First-principles data

With r2SCAN+U+rVV10 shifted to the HSE06 gap, we obtain for K5CrCl8 (Cmmm) a static refractive index n(0) of 1.56, a high-frequency relative permittivity of 2.43, a real part of the complex refractive index at 589 nm of 1.58, a long-wavelength birefringence of 0.010, a refractive-index anisotropy at 589 nm of 0.011 and an Abbe number (νd) of 34. Calculations on Cs2CeSc2S6 (C2/m) with r2SCAN+rVV10 shifted to the HSE06 gap yield a static refractive index n(0) of 2.24, a high-frequency relative permittivity of 5.01, a real part of the complex refractive index at 589 nm of 2.40, a long-wavelength birefringence of 0.193, a refractive-index anisotropy at 589 nm of 0.288 and an absorption threshold for vertical transitions at α = 1 μm⁻¹ of 2.82 eV. With r2SCAN shifted to the HSE06 gap, we obtain for LaIrF7 (P21/c) a static refractive index n(0) of 1.62, a high-frequency relative permittivity of 2.61, a real part of the complex refractive index at 589 nm of 1.72, a long-wavelength birefringence of 0.045, a refractive-index anisotropy at 589 nm of 0.196 and an absorption threshold for vertical transitions at α = 1 μm⁻¹ of 2.25 eV. Calculations on Rb2Tl2SnBr6 (C2/m) with r2SCAN+rVV10 shifted to the HSE06 gap yield a static refractive index n(0) of 2.00, a high-frequency relative permittivity of 4.00, a real part of the complex refractive index at 589 nm of 2.11, a long-wavelength birefringence of 0.066, a refractive-index anisotropy at 589 nm of 0.109 and an Abbe number (νd) of 11. Calculations on Ag2PdBr8 (C2/m) with r2SCAN+rVV10 shifted to the HSE06 gap yield a static refractive index n(0) of 2.57, a high-frequency relative permittivity of 6.61, a real part of the complex refractive index at 589 nm of 3.65, a long-wavelength birefringence of 0.786, a refractive-index anisotropy at 589 nm of 2.297 and an absorption threshold for vertical transitions at α = 1 μm⁻¹ of 1.50 eV. Calculations on CaCuCrSe3 (P2_1/m) with r2SCAN shifted to the HSE06 gap yield a static refractive index n(0) of 3.00, a high-frequency relative permittivity of 8.99, a real part of the complex refractive index at 589 nm of 3.72, a long-wavelength birefringence of 0.205, a refractive-index anisotropy at 589 nm of 0.534 and an absorption threshold for vertical transitions at α = 1 μm⁻¹ of 1.33 eV. With r2SCAN shifted to the HSE06 gap, we obtain for Rb2Mg(H2P2O7)2·2H2O (P-1) a static refractive index n(0) of 1.51, a high-frequency relative permittivity of 2.28, a real part of the complex refractive index at 589 nm of 1.52, a long-wavelength birefringence of 0.042, a refractive-index anisotropy at 589 nm of 0.043 and an Abbe number (νd) of 88. Calculations on SrHf7O15 (P-1) with r2SCAN shifted to the HSE06 gap yield a static refractive index n(0) of 2.04, a high-frequency relative permittivity of 4.17, a real part of the complex refractive index at 589 nm of 2.07, a long-wavelength birefringence of 0.029, a refractive-index anisotropy at 589 nm of 0.031 and an Abbe number (νd) of 48.